In2BAs3 (P3m1) / PBE (remark: doubtful) / crystal density 5.299 g cm⁻³
V2O5 (Cmmm) / PBEsol / crystal density 3.829 g cm⁻³ / ⟨d_NN⟩ 1.802 Å / a-axis lattice constant 3.608 Å / lattice parameter b 12.12 Å / unit cell dimension c 3.606 Å / average distance from the V site to its 6 nearest neighbors 1.864 Å; vs observed: V2O5 (shcherbinaite, Pmmn): density 3.36 g/cm³ (synthetic)
perovskite KCoF3 (Pm-3m) / PBE (remark: not the ground state) / crystal density 3.735 g cm⁻³ / ⟨d_NN⟩ 2.220 Å / a-axis lattice constant 4.100 Å / average distance from the Co site to its 6 nearest neighbors 2.050 Å; vs observed: density 3.821 g/cm³ (cubic perovskite, 298 K, X-ray density), a = 4.069 Å (perovskite, 298 K, cubic or pseudocubic cell)
A-type Sc2O3 / PBEsol / crystal density 4.215 g cm⁻³ / ⟨d_NN⟩ 2.097 Å / a-axis lattice constant 3.362 Å / unit cell dimension c 5.550 Å / shortest interatomic distance involving Sc 2.025 Å; vs observed: Sc2O3 (Ia-3): density 3.864 g/cm³ (powder, given as specific gravity)
Si2SeCTe5 (P3m1) / rVV10 / crystal density 5.534 g cm⁻³ / ⟨d_NN⟩ 2.756 Å / a-axis lattice constant 4.005 Å / unit cell dimension c 16.96 Å / average distance from the Si site to its first coordination shell 2.926 Å
WCo3 (Pmmm), (110)-layered antiferromagnetic order / PBEsol / crystal density 13.15 g cm⁻³ / ⟨d_NN⟩ 2.427 Å
Ge2CdZnO4 (Cm) / PBE / crystal density 5.058 g cm⁻³ / ⟨d_NN⟩ 1.972 Å / a-axis lattice constant 12.51 Å / lattice parameter b 3.204 Å / unit cell dimension c 6.685 Å / lattice parameter β (conventional cell) 108.4 deg
NaCl-type SnTe, uniaxial [110] strain of +1.6% / r2SCAN / crystal density 6.286 g cm⁻³ / ⟨d_NN⟩ 3.185 Å / shortest Sn–X distance (X in the first shell) 3.185 Å / longest Sn bond length in the first coordination shell 3.197 Å / average Poisson strain -0.579 %; vs observed: unstrained SnTe (NaCl type, Fm-3m): density 6.43 g/cm³
MgZn2O3 (P21/m) / PBE / crystal density 5.633 g cm⁻³ / ⟨d_NN⟩ 2.134 Å / a-axis lattice constant 5.265 Å / lattice parameter b 3.049 Å / unit cell dimension c 7.458 Å / lattice parameter β (conventional cell) 90.01 deg
C5Si7 (Cm) / PBEsol / crystal density 2.954 g cm⁻³ / ⟨d_NN⟩ 1.868 Å / a-axis lattice constant 10.44 Å / lattice parameter b 3.140 Å / unit cell dimension c 9.554 Å / lattice parameter β (conventional cell) 112.9 deg
Sc2CoZrO6 (Fm-3m) / PBE / crystal density 4.871 g cm⁻³ / ⟨d_NN⟩ 2.032 Å / a-axis lattice constant 7.710 Å / average distance from the Sc site to its 12 nearest neighbors 2.727 Å
Ba2SnTiO6 (P4mm), initial symmetry Pm / r2SCAN / crystal density 6.567 g cm⁻³ / ⟨d_NN⟩ 2.142 Å / a-axis lattice constant 5.731 Å / unit cell dimension c 4.136 Å / shortest interatomic distance involving Sn 2.062 Å